{"compound": "O4ThU", "space_group": "P4/mmm", "method": "r²SCAN", "magnetic moment [Bohr magnetons per atom]": 0.0}
{"compound": "AsGeTeY", "space_group": "R3m", "method": "r²SCAN+D4", "theoretical lowest direct bandgap [eV]": 1.21}